Calculated properties

hexagonal tungsten carbide (P-6m2), freestanding 1.28 nm thick membrane with (0001) surface orientation, made, 9 atomic layers, W-terminated on both sides, ordered H adlayer of 6.8 atoms/nm² on the top surface, T = 300 K, transport along [1-100] by PBEsol on rescaled r2SCAN geometries (remark: not checked against measurements) → ballistic conductance per unit width at E − EF = -0.2 eV 6.96 G₀/nm, ballistic conductance per unit width at E − EF = -0.1 eV 7.13 G₀/nm, ballistic conductance per unit width at E − EF = +0.1 eV 7.20 G₀/nm, ballistic conductance per unit width at E − EF = +0.2 eV 7.32 G₀/nm
tetragonal diplatinum silicide (I4/mmm), freestanding 3.08 nm thick membrane with (001) surface orientation, made, 21-atomic-layer slab, Si termination on both surfaces, 300 K, current ∥ [010] by r²SCAN (remark: not checked against measurements) → ballistic conductance per unit width at E − EF = -0.2 eV 16.0 G₀/nm, ballistic conductance per unit width at E − EF = -0.1 eV 15.0 G₀/nm, ballistic conductance per unit width at E − EF = +0.1 eV 14.8 G₀/nm, ballistic conductance per unit width at E − EF = +0.2 eV 14.3 G₀/nm
tetragonal Al3Hf (I4/mmm), freestanding 0.7 nm thick membrane with (112) surface orientation, made, Al3Ti-type (D0₂₂), 3 atomic layers, at 300 K, current direction [11-1] by PBEsol on rescaled r2SCAN geometries (remark: not checked against measurements) → conductance per unit width in the ballistic limit 4.15 G₀/nm, conductance per unit cross-section in the ballistic limit 0.456 ×10¹⁵ S/m², ballistic conductance per unit area relative to bulk 0.941, electrical conductivity normalized to the bulk value for the same constant relaxation time 0.516
OsAl (Pm-3m), free-standing 0.75 nm thick (100) film, 5 atomic layers, both faces Al-terminated, 300 K, current along [011] by RPBE on rescaled r2SCAN geometries (remark: not checked against measurements) → ballistic conductance per unit width at E − EF = -0.2 eV 7.17 G₀/nm, ballistic conductance per unit width at E − EF = -0.1 eV 5.94 G₀/nm, ballistic conductance per unit width at E − EF = +0.1 eV 4.76 G₀/nm, ballistic conductance per unit width at E − EF = +0.2 eV 4.14 G₀/nm
cubic silver (Fm-3m), freestanding 0.71 nm thick membrane with (111) surface orientation, made, 3-atomic-layer slab, ordered H adsorption on the top side at a coverage of 6.9 × 10¹⁴ atoms/cm², conduction along [1-21] at 300 K by r²SCAN (remark: not checked against measurements; the adsorbed layer is unstable against desorbing as molecules) → ballistic conductance per unit width at E − EF = -0.2 eV 5.78 G₀/nm, ballistic conductance per unit width at E − EF = -0.1 eV 5.63 G₀/nm, ballistic conductance per unit width at E − EF = +0.1 eV 5.60 G₀/nm, ballistic conductance per unit width at E − EF = +0.2 eV 6.23 G₀/nm
cubic tungsten (Im-3m), freestanding 1.12 nm thick membrane with (110) surface orientation, made, 5-atomic-layer slab, ordered N adsorption on the top side at a coverage of 7 × 10¹⁴ atoms/cm², conduction along [001] at 300 K by PBEsol + non-self-consistent spin-orbit coupling on rescaled r2SCAN geometries (remark: not checked against measurements) → ballistic conductance per unit width at E − EF = -0.2 eV 11.8 G₀/nm, ballistic conductance per unit width at E − EF = -0.1 eV 11.6 G₀/nm, ballistic conductance per unit width at E − EF = +0.1 eV 10.9 G₀/nm, ballistic conductance per unit width at E − EF = +0.2 eV 10.5 G₀/nm
AuAl2 (Fm-3m), free-standing 0.35 nm thick (111) film, 3 atomic layers, both faces Al-terminated and cut 0.87 Å above the next Au layer, 300 K, current along [10-1] by PBEsol + non-self-consistent spin-orbit coupling on rescaled r2SCAN geometries (remark: not checked against measurements) → ballistic conductance per unit width at E − EF = -0.2 eV 4.61 G₀/nm, ballistic conductance per unit width at E − EF = -0.1 eV 4.61 G₀/nm, ballistic conductance per unit width at E − EF = +0.1 eV 4.51 G₀/nm, ballistic conductance per unit width at E − EF = +0.2 eV 4.01 G₀/nm
HfN (Fm-3m), free-standing 1.35 nm thick (100) film, 6 atomic layers, 300 K, current along [001] by RPBE on rescaled r2SCAN geometries (remark: not checked against measurements) → conductance per unit width in the ballistic limit 14.4 G₀/nm, conductance per unit cross-section in the ballistic limit 0.816 ×10¹⁵ S/m², ballistic conductance per unit area relative to bulk 0.783, electrical conductivity normalized to the bulk value for the same constant relaxation time 0.727
hexagonal niobium disilicide (P6222), freestanding 0.43 nm thick membrane with (10-11) surface orientation, made, atomic layers: 11, termination: Si on both faces, as-cut spacing to next Si layer: 0.67 Å, temperature: 300 K, transport direction: [1-210] by RPBE on rescaled r2SCAN geometries (remark: not checked against measurements; the relaxation wasn't fully converged; functionals differ widely on its moments; very sensitive to the Fermi level) → conductance per unit width in the ballistic limit 1.42 G₀/nm, conductance per unit cross-section in the ballistic limit 0.255 ×10¹⁵ S/m², ballistic conductance per unit area relative to bulk 0.719, electrical conductivity normalized to the bulk value for the same constant relaxation time 0.417, majority-spin fraction of the ballistic conductance 38 %
TaSi2 (P6222), free-standing 0.78 nm thick (10-10) film, 11 atomic layers, both faces Si-terminated and cut 0.66 Å above the next Si layer, 300 K, current along [1-210] by r²SCAN (remark: not checked against measurements) → conductance per unit width in the ballistic limit 2.61 G₀/nm, conductance per unit cross-section in the ballistic limit 0.259 ×10¹⁵ S/m², ballistic conductance per unit area relative to bulk 0.694, electrical conductivity normalized to the bulk value for the same constant relaxation time 0.414
cubic cobalt monosilicide (P213), freestanding 1.1 nm thick membrane with (100) surface orientation, made, 20 at. layers, each face Co/Si-term. and cut 0.87 Å above next Co/Si layer, ordered N(ads) on top face, 5.2 at./nm², T = 300 K, I ∥ higher-conductance in-plane <100> by r²SCAN (remark: not checked against measurements; magnetic here, unlike the bulk, perhaps spuriously; functionals differ widely on its moments; the adsorbed layer is unstable against desorbing as molecules) → conductance per unit width in the ballistic limit 2.94 G₀/nm, conductance per unit cross-section in the ballistic limit 0.208 ×10¹⁵ S/m², ballistic conductance per unit area relative to bulk 3.17, electrical conductivity normalized to the bulk value for the same constant relaxation time 3.36, majority-spin fraction of the ballistic conductance 58 %, ballistic conductance relative to the clean film along the same crystal direction 0.820
cubic scandium trialuminide (Pm-3m), freestanding 1.3 nm thick membrane with (110) surface orientation, made, 9 atomic layers, Al-terminated on both sides, ordered F adlayer of 4.2 atoms/nm² on the top surface, T = 300 K, transport along [1-10] by r²SCAN (remark: not checked against measurements) → ballistic conductance per unit width at E − EF = -0.2 eV 7.72 G₀/nm, ballistic conductance per unit width at E − EF = -0.1 eV 7.81 G₀/nm, ballistic conductance per unit width at E − EF = +0.1 eV 7.23 G₀/nm, ballistic conductance per unit width at E − EF = +0.2 eV 6.85 G₀/nm